Calculated properties

Formula & Space group & System & Method & Remark & Surface energy γ [J/m²] & observed \\
\hline
Co$_{2}$ThSi$_{2}$(100) surface & I4/mmm & 6.0 Å thin film & PBEsol & - & 2.13 & - \\
monoclinic Cr$_{3}$Se$_{4}$(001) surface & C2/m & 17.2 Å thin film & PBEsol & doubtful: it includes the strain energy of another functional's geometry & 1.24 & - \\
Hf2S & P63/mmc & (10-10) surface, 11.7 Å film & SevenNet-0 (machine-learned potential) & - & 1.51 & - \\
rock-salt niobium(IV) carbide(001) surface & Fm$\bar{3}$m & 4.5 Å thin film & LDA & doubtful: it includes the strain energy of another functional's geometry & 2.00 & NbC (Fm-3m): mean surface energy 2.35 J/m² \\
IrO2 & P42/mnm & (100) surface, 4.5 Å film & PET-OMat-S (machine-learned potential) & - & 1.81 & - \\
epsilon-dititanium nitride(100) surface & - & 7.4 Å thin film & PBE & - & 2.72 & - \\
Sn$_{2}$AuIrZr$_{2}$(11$\bar{2}$0) surface & R3m & 4.5 Å thin film & MACE-MPA-0 (machine-learned potential) & - & 1.31 & - \\
rhombohedral antimony(0001) surface & R$\bar{3}$m & 11.1 Å thin film & PBEsol & - & 0.29 & - \\
LiSbF$_{2}$Br$_{2}$(100) surface & Pmn2$_{1}$ & 7.8 Å thin film & PBEsol & - & 0.09 & - \\
TiAl2 & Cmmm & (010) surface, 12.0 Å film & PBE & doubtful: it includes the strain energy of another functional's geometry & 1.54 & - \\
MgScSe2I & I-4m2 & (100) surface, 6.4 Å film & MACE-MPA-0 (machine-learned potential) & - & 0.37 & - \\
Al2CTe & R3m & (11-20) surface, 7.2 Å film & PBEsol & - & 0.60 & - \\
CdSnO3 & Pnma & (001) surface, 8.3 Å film & PBE & - & 1.01 & - \\
VTi$_{3}$ZrN$_{5}$(110) surface & I4mm & 6.5 Å thin film & MACE-MPA-0 (machine-learned potential) & - & 1.21 & - \\
Sn$_{2}$STe(010) surface & Cm & 4.3 Å thin film & PBEsol & - & 0.23 & - \\
zirconium titanate(110) surface & Pmc2$_{1}$ & 10.7 Å thin film & PBEsol & - & 0.46 & - \\